Simulation summary

crystal  symmetry  functional  cell volume per atom [Å^3/atom]
Cr8Hf7RuF48  P-1  r²SCAN+U  15